First-principles data

| Compound | Space group | Case | Theory | Remark | Result |
|---|---|---|---|---|---|
| amorphous Nb2O5 | - | reaction Nb-O + HCl → Nb-Cl + H-O of one molecule with one Nb-O bond, lowest found in a search over such bonds | PBE0-D3(BJ) on r2SCAN+rVV10 geometries | the same calculation in r2SCAN+rVV10 missed its lab check on reaction energies; a learned potential made the glass; the search is unsure in glasses with a metal; the attacked bond doesn't fully break | energy of the product minus that of the free molecule plus the empty glass -1.06 eV |
| Al(N(CH3)2)3 adsorbed on Al-terminated θ-CuAl2(001) precovered with 2.2 hfac per nm² | - | 1.83 nm² cell, hfac: hexafluoroacetylacetonate | optB88-vdW//rev-vdW-DF2 | the same calculation in rev-vdW-DF2 missed its lab check on clean surfaces; the surface itself rearranges; the layer rearranges into a higher form than its reference, and a lower one may exist; the layer has a lower arrangement that the search missed; the search may have missed a lower arrangement of the layer | E_ad (negative = bound) -1.72 eV |
| monoclinic HfO₂ | P2₁/c | Sc substituting for Hf next to Sc substituting for Hf, energetically preferred configuration in each charge state | DD-r2SCAN | the pair may not be bound; not checked against measurements | relaxation volume at charge -2, Fermi level at the top of the valence band 3.3 Å³; ΔV_rel (q = -2, E_F = E_C) 0.8 Å³; change in formation energy per unit tensile biaxial strain in the (001) plane for charge state -2 with the Fermi level at the valence band maximum -70 meV/%; dE_f/dε (uniaxial stress ∥ [100], tensile ε > 0, q = -2, E_F = E_VBM) -99 meV/% |
| reaction Si2Cl6* → 2 SiCl3* on Si-terminated IrSi(011) (axes b < a < c) precovered with 7.6 Si per nm² | - | surface cell area 1.57 nm² | r2SCAN+rVV10//rev-vdW-DF2 | the same calculation in rev-vdW-DF2 missed its lab check on clean surfaces' barriers; only an estimate, as no saddle converged; the clean surface's value is doubtful; it binds differently on the clean surface | ΔE_a,app (covered − clean), with gas-phase reference states 0.55 eV |
| amorphous Si3N4 with 4.3 NH2 and 4.3 NH per nm² | - | etch step (*N)2SiF2 + HF(g) + NH3(g) → (*N)SiF3 + *NH + NH3(g) (HF breaking the Si-N back bond, with NH3 as the proton's relay; once the site has reacted with 1 HF), at the Si that starts bonded to F at 1.59, F at 1.61, N at 1.73 and N at 1.75 Å, whose 1.75 Å bond breaks, 1.16 nm² cell | r2SCAN+rVV10 | a proton is already shared or passed in the adsorbed state; one patch of a glass that a learned potential made; one site of one small amorphous model; the surface is metastable, as it has a lower form | ZPE(TS) − ZPE(adsorbed reactant) 0.09 eV; change in zero-point energy on co-adsorption of the two molecules before they react 0.15 eV |
| CH₂C(O)CHCC(ads) → CHC(O)CHCC(ads) + H(ads) on the Rh(100) surface | - | - | harmonic transition-state theory on RPBE//rev-vdW-DF2 | - | 200 °C forward rate constant, log10(k/s⁻¹) 6.6; 300 °C forward rate constant, log10(k/s⁻¹) 7.8; 400 °C forward rate constant, log10(k/s⁻¹) 8.7; lg(k_rev/s⁻¹) at 300 °C, site-normalised, unit coverages 10.5 |
| regular Hf-O bond near the interface of an orthorhombic HfO₂(100) film on amorphous SiO₂ | - | 0.6 Å into the orthorhombic HfO2 from interface 1, total charge 0, reaction: Hf-O + H2O → Hf-OH + H-O | r2SCAN + transition-state theory with a kT/h prefactor | one path at one site in one model; a route with other bond changes is lower; not checked against measurements | log10(k_f/s⁻¹) with zero-point energy correction at 125 °C 0.1; log10(k_f/s⁻¹) with zero-point energy correction at 400 °C 5.6; log10(k_reverse [s⁻¹]) at 125 °C, incl. ZPE 3.3; log10(k_reverse [s⁻¹]) at 400 °C, incl. ZPE 7.5 |
| Al₂La | Fd3̄m | additional atom of lanthanum, on an Al site, having kicked out the Al atom | RPBE + defect scattering theory | not checked against measurements; less reliable, as a host atom has left its site | residual resistivity per atomic percent in the dilute limit 76.3 μΩ cm per at.% |
| hydroxylated α-cristobalite SiO₂(101) (single silanols, 4.9 OH/nm²) | - | Cl atom (in Cl3H2NTa; bonded to Ta; accepting an H bond from O; one of 3 alike) of the adsorbed product of the step O-TaCl4* + NH3 → O-TaCl3(NH2)* + HCl (earlier: TaCl5 binds at O-H and loses Cl as HCl), surface coverage 0.61 nm⁻² | r2SCAN+rVV10 | the product may have lower forms | chlorine–tantalum bond length 2.40 Å; H-to-acceptor distance in the hydrogen bond received from oxygen 2.14 Å; height above the topmost non-hydrogen atom of the adsorbate-free surface 1.2 Å |
| Si3≡Si• dangling bond near the HfO₂/Si(001) interface | - | 0.6 Å into the Si from interface 1, the upper (001) face of Si against HfO2, total charge 0, reaction: Si-H + H′2 → Si-H′ + HH′ | RPBE | one path at one site in one model; an end point may not be fully relaxed; more than one step, with one saddle converged; the same calculation in HSE06 missed its lab check | forward reaction barrier 2.05 eV; activation energy for the reverse reaction, E_a,r 2.01 eV |
| GaF₃(011̄2) at its fivefold site | - | reaction Ga* + en(g) → Ga(en)* (en = ethylenediamine) at a top Ga atom (originally bonded to 5 F), 2.01 nm² surface cell | HSE06-D3(BJ)//r2SCAN+rVV10 | not checked against measurements | ΔE of ligand uptake -3.20 eV |
| CuInP₂S₆-type AgSbP₂S₆ monolayer | - | optimized from a polar starting geometry | r2SCAN+rVV10 | not checked against measurements; it has no polar well | vertical distance between the topmost and bottommost atoms 3.41 Å; electrostatic potential difference (top vacuum minus bottom vacuum) 0.000 V |
| antipolar Pbca phase of HfO₂ with Mg substituted on 3.12% of the cation sites and 1.56% of the O sites vacant for charge compensation | - | polar-phase (001) in-plane lattice, ε_∥ = +2%, this phase in its lowest-energy epitaxial orientation, single quasirandom Hf₃₁MgO₆₃ supercell | r2SCAN+rVV10 | not checked against measurements | total energy relative to the ferroelectric orthorhombic (Pca2_1) film -27.1 meV per formula unit |
| gas-phase silyl group transfer between SiH₃N(CH₃)₂ and Si₂Cl₆ producing CH₃N(CH₃)SiH₂SiCl₃ and SiHCl₃ | - | - | ωB97X-D3(BJ) | - | Si-Si distance (new bond in the first product) 2.33 Å; Si-Si Mayer bond order (new bond in the first product) 0.90; Hirshfeld charge q(Si) at the first product's reaction site 0.28 e; new Si–H bond length in the second product 1.47 Å; Mayer bond order of the new Si-H bond in the second product 0.94; Hirshfeld charge on Si in the second product 0.35 e |
| H-Si(111) surface with each top Si atom singly terminated | - | etch step (*Si)3Si(OCH3) + H2O(g) → (*Si)2Si(OCH3)(OH) + *SiH (H2O breaking the Si-Si back bond), 1.15 nm² surface cell | transition-state theory on rev-vdW-DF2//r2SCAN+rVV10 | r2SCAN+rVV10 missed its lab check on barriers | log10 of the reaction rate per free site in s⁻¹ from the gas phase at 1 Torr and 25 °C -23.2; log10 of the reaction rate per free site in s⁻¹ from the gas phase at 1 Torr and 250 °C -12.2; log10 of the reaction rate per free site in s⁻¹ from the gas phase at 1 Torr and 600 °C -6.2; log₁₀ of the surface reaction rate constant k (s⁻¹) from the adsorbed state at 25 °C -17.9; log₁₀ of the surface reaction rate constant k (s⁻¹) from the adsorbed state at 250 °C -5.5 |
| freestanding (101)-oriented Hf₀.₅Zr₀.₅O₂ thin film 8 cation layers thick, cut from the ferroelectric orthorhombic Pca2_1 phase | - | c-axis polarization, plane-by-plane Hf/Zr alternation, 1 extra F⁻ on the + surface and as many extra H⁺ on the − surface per 37 Å² cell | one-shot HSE06 on r2SCAN+rVV10 orbitals and geometries | not checked against measurements; the bare film is only metastable | E(products) − E(reactants) per pair of charges put on the faces when the bare slab takes up HF -3.283 eV |
| NbN | P-6m2 | O trapped at a vacancy of N, O next to 6 Nb and 2 N, including the vacancy's formation, O taken from H2O with release of H2, removed N referred to the pure element | r2SCAN+rVV10 on rescaled r2SCAN geometries | not checked against measurements | heat of solution without zero-point correction 1.13 eV; energy of dissolution (r2SCAN ZPVE included) 0.91 eV |
| metathesis reaction TiHF₃ + BH₃ → TiH₂F₂ + BH₂F in the gas phase | - | - | collision-limit rate theory on ωB97M-V//ωB97X-D3(BJ) | not checked against measurements; no saddle was found, and the real rate may be far lower; the pair may be trapped as a complex | log10 of an upper bound on the high-pressure-limit rate coefficient in cm³ molecule⁻¹ s⁻¹ at 100 °C -17.3; log10 of an upper bound on the high-pressure-limit rate coefficient in cm³ molecule⁻¹ s⁻¹ at 200 °C -15.3; log10 of an upper bound on the high-pressure-limit rate coefficient in cm³ molecule⁻¹ s⁻¹ at 300 °C -14.1; log10 of an upper bound on the high-pressure-limit rate coefficient in cm³ molecule⁻¹ s⁻¹ at 400 °C -13.2 |
| AlH(CH₃)₂* dissociation to AlH(CH₃)* and CH₃* on the Al-terminated RuAl(100) surface at a precoverage of 13.0 F nm⁻² | - | surface cell area 1.07 nm² | rev-vdW-DF2 | the barrier may be too high, as the path starts above the reactants' lowest state; the saddle has no imaginary mode on a rigid slab; the surface itself rearranges; the layer rearranges into a higher form than its reference, and a lower one may exist; the saddle is mainly another motion than the bond's breaking | Al-C bond length in the transition state (breaking bond) 3.13 Å; net charge on the adsorbate at the saddle point (Bader partitioning) 0.27 e; ZPVE correction to the forward barrier height 0.05 eV |
| interstitial S atom beneath the Pd(111) surface | - | 1.7 × 10¹⁴ S atoms/cm², most stable position down to a depth of 2.15 Å | rev-vdW-DF2 | a host atom moved far off its site | maximum host-atom displacement 1.39 Å; deformation energy E_def of the host lattice 1.77 eV |
| wurtzite GaN | P63mc | Li on Ga's site next to S on N's site, charge 0, spin 1/2, about Cs symmetry, nucleus: N with 4 Ga at 1.94 to 1.96 Å, 3.0 Å from the atom with the most spin, mean of 2 alike | DFT-HSE06 | - | integrated p spin density inside the atomic PAW sphere 0.031 electrons |
| the reaction Ir(CH2CHCHCH2)(Cp)* → Ir(CH2CHCCH2)(Cp)* + H* on Ir(211) precovered with 7.7 CO per nm² | - | 1.82 nm² cell | rev-vdW-DF2 | this method missed its lab check on clean surfaces' barriers; the clean surface was searched harder than the layer; it binds differently on the clean surface | ΔE_a,app (covered − clean), with gas-phase reference states 2.21 eV |
| BN | F4̄3m | Cu substituting for B, spin magnetic moments of 1 and 0 μB in charge states -1 and -2, respectively | HISS | such values missed their lab check | emission FWHM at 0 K for electron capture in charge state -1 0.58 eV; free-to-bound emission linewidth at 0 K (hole capture in charge state -2) 0.58 eV |
| beta-Ga2O3 | C2/m | Li on Ga's site next to a vacancy of O, on the Ga site with 6 O neighbours at a mean 2.00 Å and the O site with 3 Ga neighbours at a mean 1.87 Å, net spin 1 μB at charge -1 and 0 μB at charge -2, in a metastable form at charge -1 | DFT-HSE06 | one charge is never the lowest (negative U) | (1−/2−) level relative to the valence band maximum 2.57 eV; (1−/2−) level's depth below the conduction band minimum 1.64 eV |